Q: What does r²SCAN give for LiS·H2O (#12)?
A: The density is 1.27 g/cm³ and the cohesive energy is 3.44 eV/atom.

Q: What does r²SCAN give for ZnWO4 (F-43m)?
A: The net magnetic moment is 0.00 μB per atom.